When C14 Laves phase NbFe2 (P63/mmc) (+2% biaxial strain in the (0001) plane) is calculated with PET-OMat-S (machine-learned potential), the energy relative to the unstrained cell is 6.711 meV/atom and the mean in-plane stress, positive in tension is 4.234 GPa.